| Compound | Symmetry | System | Method | Remark | Result |
|---|---|---|---|---|---|
| diamond cubic Si | - | H_i–Fe_i center, charge +1, spin 1, about Cs symmetry, nucleus: Si with 4 Si at 2.36 to 2.37 Å, 3.04 Å from the atom with the most spin | DD-PBE0 on HSE06 geometries | - | spin density integrated over the atom's Voronoi cell 0.002 electrons |
| gaseous NiBr(NH2) | - | name: amidobromonickel | ωB97M-V//ωB97X-D3(BJ) | not checked against measurements; a ground state's spin is unsure; spin-contaminated | ionization energy (adiabatic) 9.39 eV |
| bare Cu(110) | - | full inhibitor layer of (dimethylamino)trimethylsilane (bound by SiMe3(NMe2) → SiC5H14N* + ½ H2), 1.08 nm² cell, 1.9 molecules per nm² | r²SCAN+rVV10 | - | widest opening diameter with the most weakly bound molecule removed 6.5 Å; van der Waals surface coverage 0.78; largest opening diameter 2.9 Å; mean height of the topmost atoms of the molecules above the surface 5.2 Å |
| amorphous InGa3Zn2O8 with an amorphous HfO2 overlayer | - | O atom (bonded to 2 Ga at 1.81 to 1.88 Å and 1 Zn at 1.93 Å; 3.2 Å from the defect's centre; 5.6 Å into the amorphous InGa3Zn2O8 from the interface) at an O vacancy with added N (charge -1; 6.2 Å into the amorphous InGa3Zn2O8 from the interface) in a stack | HSE06 ΔSCF | atoms' shifts narrowly missed their lab check; one small model of the interface; includes a wider rearrangement of the stack | change in the same atom's O 1s binding energy on introducing the defect -0.37 eV |
| gaseous Zr(NMe2)3(hmds) | - | hmds: bis(trimethylsilyl)amido | PBE0-D3(BJ) | - | shortest center-to-ligand Zr-N distance 2.039 Å; longest Zr–N distance from central atom to ligand 2.090 Å; intrinsic atomic orbital charge on the central Zr 1.40 e; Bader charge of the central Zr atom 2.40 e |
| F at the symmetric Σ5 (210)[001] tilt GB in Mo (bcc) | - | 1.13 solute atoms per nm² | DFT (r2SCAN) | this method missed its lab check | impurity segregation energy at its preferred segregation site, relative to its preferred site in bulk molybdenum (negative if bound) -2.69 eV |
| clean (001) surface of C54-TiSi2 | - | reaction MoO2Cl2 → MoO2Cl* + Cl* at a full inhibitor layer of butanethiol (bound by BuSH → C4H9S* + H*; 5.1 per nm²), less one molecule per cell,, 1.57 nm² cell, gas at 10 Pa | transition-state theory on optB88-vdW//r²SCAN+rVV10 | not checked against measurements; from a constrained structure, not a true saddle; other bonds change too; the product can fall back, so it assumes a further step that takes 1 s; the slab has a lower form; with estimated vibrations | log10 of the site-normalised net rate (s⁻¹) at 250 °C, parallel reactions not considered 2.4; log10 of the site-normalised net rate (s⁻¹) at 400 °C, parallel reactions not considered 1.6; log10 of the site-normalised net rate (s⁻¹) at 550 °C, parallel reactions not considered -0.9 |
| OH-terminated α-cristobalite SiO2(101), 4.9 single SiOH/nm² | - | reaction O-MoCl4* + H2S → O-MoCl3(SH)* + HCl (co-reactant's ligand exchange; following O-H* + MoCl5 → O-MoCl4* + HCl; the grafted Mo is bonded to one O of the surface), 1.63 nm² cell | RPBE//r²SCAN+rVV10 | not checked against measurements | adsorption energy before reaction, E(adsorbed) − E(separated) 0.02 eV; energy of reaction between isolated reactants and isolated products 0.16 eV; reaction energy at the most stable site found, from separated reactants to separated products -0.08 eV; ΔE_rxn from the separated reactants to the adsorbed products, prior to desorption 0.05 eV; energy needed to release the adsorbed product into the gas phase 0.11 eV |
| decomposition of surface-bound CH3CH2CH2 to surface-bound CH3CHCH2 and hydrogen adatom on Co(0001) | - | - | r²SCAN+rVV10//rev-vdW-DF2 | not checked against measurements | ΔE_r (each adsorbed species calculated separately) -0.37 eV |
| isolated neutral Cl–Cr atom pair | - | lowest electronic state found, relative to the separate atoms | scalar-relativistic CCSD(T) | not checked against measurements | interaction potential at an internuclear distance of 0.5 Å 843.2 eV; interaction potential at an internuclear distance of 0.6 Å 496.8 eV; interaction potential at an internuclear distance of 0.7 Å 299.3 eV; interaction potential at an internuclear distance of 0.8 Å 176.5 eV; interaction potential at an internuclear distance of 0.9 Å 106.7 eV; interaction potential at an internuclear distance of 1 Å 68.03 eV |
| dissociative electron capture by gaseous MoF5Cl to give MoF4Cl⁻ and atomic fluorine | - | - | CCSD(T)//ωB97X-D3(BJ) | not checked against measurements; some of this molecule's thresholds have a large triples correction | thermochemical threshold E_th(0 K) -0.26 eV |
| bare silicon (001) wafer surface, 2×1 reconstructed | - | reaction GeH4(g) → GeH3* + H* (dissociative adsorption) at neighbouring atoms of two dimers in one row (bare Ge and bare Ge), 2.36 nm² cell | r²SCAN+rVV10 | this method missed its lab check on barriers; a state with two lone dangling bonds may have a lower, spin-polarized form | activation barrier relative to the adsorbed state 0.55 eV; TS energy vs. separated reactants 0.17 eV; reverse reaction barrier 1.83 eV; overall reaction barrier, maximum energy rise from any state to a subsequent state 0.55 eV |
| layered hexagonal (held flat) Al0.75Sc0.25N with Be on 6.25% of the cation sites and compensating vacancies on 2.08% of the N sites | - | stress-free, one quasi-random Al33Sc12Be3N47 cell | r²SCAN+rVV10 | the same calculation in HSE06 missed its lab check | calculated band gap (counting any defect levels) 1.45 eV |
| WF6 on am-InGaZnO4 with a surface OH concentration of 6.9×10¹⁴ cm⁻² | - | coverage 0.86 per nm², intact | r²SCAN+rVV10 | one small patch, and a learned potential made the glass; the surface is metastable, as it has a lower form; a bond of the surface opens | sum of the net atomic Bader charges over the adsorbate -0.60 e; adsorption-induced change in vacuum level, ΔE_vac 1.12 eV |
| SiC | P63mc | basal 30° Shockley partial, 4H polytype, Burgers vector 1/3⟨1-100⟩, line along ⟨11-20⟩, glide plane (0001), core structure: glide set, with its core atoms paired along the line, dipole array with cores 17 Å apart | DFT (r2SCAN) | not checked against measurements | shortest Si–C bond at the C dislocation core 1.81 Å; maximum Si–C bond length at the C core 1.98 Å; C-C bond length at the C core 1.74 Å |
| the aqueous cleavage of the Si-O bond of Si(OH)2-O in the ring Si(OH)2O(SiH2O) (a cluster model of strained SiO2) by OH⁻ | - | 3 further explicit waters, etchant at 1 mol/L, associative path | LC-ωPBE-D3(BJ)/SMD//B3LYP-D4 | this method missed its lab check; in ωB97M-V/SMD it lies below a neighboring minimum, so is no barrier from that side | ΔG_TS1 relative to the sum of the isolated reactants (Si–O bond making, T = 25 °C) 11.9 kJ/mol; relative free energy of TS3 (2 H transfers, 25 °C, isolated reactants = 0) 7.1 kJ/mol |
| gas-phase dissociative electron attachment e⁻ + InMe2(nPr) → InMe2⁻ + nPr | - | - | B2GP-PLYP-D3(BJ)//ωB97X-D3(BJ) | not checked against measurements | thermochemical threshold E_th(0 K) 1.25 eV |
| Ru(C2H5)* → Ru* + C2H5* on the Ru(0001) surface | - | - | rev-vdW-DF2 | this method missed its lab check | activation barrier relative to the adsorbed reactant 0.52 eV |
| gas-phase dissociation SiF3(acac) → SiF2(acac) + F | - | acac: acetylacetonato | PBE0-D3(BJ)//ωB97X-D3(BJ) | not checked against measurements | bond cleavage energy at 0 K 4.87 eV |
| the gas-phase reaction Al(N(CH3)2)2(Me-amd) → Al(CH3NCH2)(N(CH3)2)(Me-amd) + H | - | Me-amd: N,N'-dimethylacetamidinate | a collision-limit estimate on r²SCAN-D4//PBE0-D3(BJ) with Lindemann falloff | not checked against measurements | log10 of the upper-bound first-order rate constant (s⁻¹) at 300 °C under 100 Pa of N2 -14.5 |
| the gas-phase dissociative ionization e⁻ + O2CH → HCO + O⁺ + 2 e⁻ | - | parent molecule: the neutral radical of the formato ligand | ωB97M-V//ωB97X-D3(BJ) | not checked against measurements; unsure, as CCSD(T) disagrees | thermochemical threshold E_th(0 K) 18.06 eV |
| cubic diamond (C) | - | Pt_C, charge +2, no free-carrier scattering, 1e20 defects/cm³ | HSE06 (partly with r²SCAN force constants) + T-matrix and Boltzmann transport | the same calculation in r2SCAN missed its lab check on dopants that give free carriers; from a small supercell, whose images affect the defect strongly | κ_L (300 K, boundary MFP 20 nm) 64.8 W m⁻¹ K⁻¹; κ_L (300 K, boundary MFP 100 nm) 182 W m⁻¹ K⁻¹; κ_L (300 K, boundary MFP 1000 nm) 360 W m⁻¹ K⁻¹ |
| zincblende GaAs | - | v_As–N_As center, charge -1 | DFT (r2SCAN) | - | atoms-in-molecules (AIM) charge of one gallium atom 0.9 Å from the defect's center 0.63 e; atoms-in-molecules (AIM) charge of one gallium atom 2.5 Å from the defect's center 0.46 e; atoms-in-molecules (AIM) charge of one gallium atom 2.8 Å from the defect's center 0.86 e; atoms-in-molecules (AIM) charge of one gallium atom 3.0 Å from the defect's center 0.86 e; atoms-in-molecules (AIM) charge of one gallium atom 3.1 Å from the defect's center 0.47 e; atoms-in-molecules (AIM) charge of one arsenic atom 3.1 Å from the defect's center -0.66 e |
| perovskite BaTiO3 with 5 Hf for Ti in 8 formula units | - | one quasi-random cell, stress-free, space group Amm2 | r²SCAN+rVV10 | not checked against measurements | effective coordination number of Ti 5; greatest distance of any Ti atom from its ideal site 0.19 Å; average bond length at the Hf sites 2.075 Å; min. Hf bond length 2.030 Å; effective coordination number of Hf 6; greatest distance of any Hf atom from its ideal site 0.04 Å |
| bixbyite Dy2O3 | - | C_O | hybrid DFT (HSE06) | the host's gap may be too narrow; 4f levels left out | acceptor level (0/−) above E_v 3.37 eV; acceptor level (0/−) below E_c 2.10 eV; double acceptor level (−/2−) above E_v 4.10 eV; double acceptor level (−/2−) below E_c 1.37 eV |
| clean RuAl(110) | - | C atom (in CO; bonded to O, and to Ru of the surface) of reacted COS (split into CO (on Ru) and S (on Al and Ru)), coverage 1.00 per nm² | RPBE ΔSCF on r²SCAN+rVV10 geometries | not checked against measurements; other products may be lower | C 1s CLS with the bare substrate's work function added, vs. gaseous COS (C site bonded to O and S) -4.93 eV |
| gas-phase reaction between NbCl5 and atomic H yielding NbCl4 and HCl by abstraction | - | - | transition-state theory with Eckart tunneling on ωB97M-V//ωB97X-D3(BJ) | not checked against measurements | log10(k_∞/cm³ molecule⁻¹ s⁻¹) at 100 °C -12.4; log10(k_∞/cm³ molecule⁻¹ s⁻¹) at 200 °C -11.9; log10(k_∞/cm³ molecule⁻¹ s⁻¹) at 300 °C -11.5; log10(k_∞/cm³ molecule⁻¹ s⁻¹) at 400 °C -11.2 |
| amorphous Ga2O3 | - | Ga atom (bonded to 4 O at 1.82 to 1.92 Å), defect-free, quenched sample 4 | HSE06 on r²SCAN geometries | such values missed their lab check; a learned potential made the glass; the sign means little, as η is near 1 | ⁷¹Ga quadrupole coupling C_Q (eQV_zz/h) -20.9 MHz |
| isolated neutral Rh–Sb atom pair | - | lowest electronic state found, relative to the separate atoms | scalar-relativistic r²SCAN | not checked against measurements | interaction potential at an internuclear distance of 0.35 Å 8786.4 eV; interaction potential at an internuclear distance of 0.4 Å 6055.8 eV; interaction potential at an internuclear distance of 0.45 Å 4371.4 eV; interaction potential at an internuclear distance of 0.5 Å 3253.3 eV; interaction potential at an internuclear distance of 0.6 Å 1856.8 eV; interaction potential at an internuclear distance of 0.7 Å 1064.2 eV |
| CHCNH2 adsorbed on the Ni/Si termination of NiSi(111) | - | - | r²SCAN+rVV10//rev-vdW-DF2 | the same calculation in rev-vdW-DF2 missed its lab check | binding energy to the surface (negative if bound) -3.56 eV; energy of formation from CH4(g), NH3(g) and H2(g) 2.02 eV |
| bare (110) face of tungsten | - | reaction [CH3O3S]* + HfCp(NMe2)3 → NMe2* + [CH3O3S]Hf(C5H5)(NMe2)2* (HfCp(NMe2)3 = (cyclopentadienyl)tris(dimethylamido)hafnium) at a full inhibitor layer of methanesulfonic acid (bound by MeSO3H → CH3SO3* + ½ H2; 6.1 per nm²), less one molecule per cell,, 1.48 nm² cell, gas at 10 Pa | transition-state theory on rev-vdW-DF2//r²SCAN+rVV10 | not checked against measurements; a lower path may exist; from a constrained structure, not a true saddle; the final products' energy is unknown; with estimated vibrations | log10 of the site-normalised net rate (s⁻¹) at 150 °C, parallel reactions not considered -68.5; log10 of the site-normalised net rate (s⁻¹) at 250 °C, parallel reactions not considered -56.7; log10 of the site-normalised net rate (s⁻¹) at 350 °C, parallel reactions not considered -48.7 |
| the gas-phase dissociation SiCl3(OAc)⁻ → SiCl3⁻ + OAc | - | - | ωB97M-V//ωB97X-D3(BJ) | not checked against measurements | dissociation energy D_0 2.58 eV |